Calculated properties

Formula  Symmetry  Method  E_form [eV atom⁻¹]
BaHfAl  No. 129  r2SCAN  -0.02